Simulation summary

Crystal	Space group	Method	Remark	Result
W6MoRh	#65	PET-MAD-S 1.6 (machine-learned potential)	-	VRH shear modulus G 118.5 GPa; Hill-averaged Young's modulus 306.8 GPa; Poisson's ratio (Voigt–Reuss–Hill average) 0.294; longitudinal wave velocity of the polycrystalline aggregate 4.841 km s⁻¹; transverse sound velocity v_t of the polycrystalline aggregate 2.615 km s⁻¹; Debye temperature (elastic) 347.9 K
Sm6ZnCu2Al3	#65	PET-OMat-S (machine-learned potential)	-	VRH shear modulus G 23.24 GPa; Hill-averaged Young's modulus 61.41 GPa; Γ-point frequency of the computational cell's topmost phonon branch 239.2 cm^-1; alloy formation enthalpy from the P4/mmm parent compounds Sm2ZnAl and Sm2CuAl 2.090 meV atom⁻¹; Poisson's ratio (Voigt–Reuss–Hill average) 0.321; longitudinal wave velocity of the polycrystalline aggregate 3.597 km s⁻¹
TiSnPtSe6	Cm	MACE-MPA-0+D3(BJ) (machine-learned potential)	-	VRH shear modulus G 17.54 GPa; Hill-averaged Young's modulus 45.62 GPa; Poisson's ratio (Voigt–Reuss–Hill average) 0.300
InTlBi2	#122	PET-MAD-S 1.6 (machine-learned potential)	-	VRH shear modulus G 12.67 GPa; Hill-averaged Young's modulus 33.92 GPa; elastic stiffness coefficient c11 44.80 GPa; elastic stiffness coefficient c12 30.30 GPa; elastic stiffness coefficient c13 30.26 GPa; elastic stiffness coefficient c33 44.54 GPa
K5H4Cl	#71	PBEsol	-	VRH shear modulus G 10.50 GPa; Hill-averaged Young's modulus 25.60 GPa; Poisson's ratio (Voigt–Reuss–Hill average) 0.219; longitudinal wave velocity of the polycrystalline aggregate 4.261 km s⁻¹; transverse sound velocity v_t of the polycrystalline aggregate 2.555 km s⁻¹
HfZrGa2	Amm2	PET-OMAD-S (machine-learned potential)	-	VRH shear modulus G 61.03 GPa; Hill-averaged Young's modulus 155.4 GPa; Poisson's ratio (Voigt–Reuss–Hill average) 0.274; longitudinal wave velocity of the polycrystalline aggregate 4.612 km s⁻¹; transverse sound velocity v_t of the polycrystalline aggregate 2.575 km s⁻¹; Debye temperature (elastic) 323.0 K
Sr2Cu2SSeF2	#99	PBEsol	-	VRH shear modulus G 34.98 GPa; Hill-averaged Young's modulus 90.20 GPa; elastic stiffness coefficient c11 139.1 GPa; elastic stiffness coefficient c12 32.79 GPa; elastic stiffness coefficient c13 51.88 GPa
Ba4Cd2Bi3As	#8	MACE-MPA-0 (machine-learned potential)	-	VRH shear modulus G 11.69 GPa; Hill-averaged Young's modulus 30.18 GPa; Γ-point frequency of the computational cell's topmost phonon branch 132.4 cm^-1; alloy formation enthalpy from the Cmc21 parent compounds Ba2CdBi2 and Ba2CdAs2 2.758 meV atom⁻¹; Poisson's ratio (Voigt–Reuss–Hill average) 0.291; longitudinal wave velocity of the polycrystalline aggregate 2.521 km s⁻¹
HfMn2O6	#162	SevenNet-0 (machine-learned potential)	not the ground state	VRH shear modulus G 85.95 GPa; Hill-averaged Young's modulus 229.8 GPa; elastic stiffness coefficient c11 360.7 GPa; elastic stiffness coefficient c12 181.9 GPa; elastic stiffness coefficient c13 189.3 GPa; elastic stiffness coefficient c33 280.6 GPa
La4Se5S	Pm	PET-MAD-S 1.6 (machine-learned potential)	-	VRH shear modulus G 20.99 GPa; Hill-averaged Young's modulus 55.56 GPa; Poisson's ratio (Voigt–Reuss–Hill average) 0.324; longitudinal wave velocity of the polycrystalline aggregate 3.850 km s⁻¹; transverse sound velocity v_t of the polycrystalline aggregate 1.965 km s⁻¹; Debye temperature (elastic) 210.9 K
Mg6NbV2Pb3	#12	MACE-MPA-0 (machine-learned potential)	-	VRH shear modulus G 22.97 GPa; Hill-averaged Young's modulus 60.45 GPa; Poisson's ratio (Voigt–Reuss–Hill average) 0.316; longitudinal wave velocity of the polycrystalline aggregate 3.683 km s⁻¹; transverse sound velocity v_t of the polycrystalline aggregate 1.910 km s⁻¹; Debye temperature (elastic) 230.2 K
Cs2HgGeS4	#5	PET-OMat-S (machine-learned potential)	-	VRH shear modulus G 4.89 GPa; Hill-averaged Young's modulus 13.52 GPa; Poisson's ratio (Voigt–Reuss–Hill average) 0.381; longitudinal wave velocity of the polycrystalline aggregate 2.451 km s⁻¹; transverse sound velocity v_t of the polycrystalline aggregate 1.073 km s⁻¹; Debye temperature (elastic) 112.9 K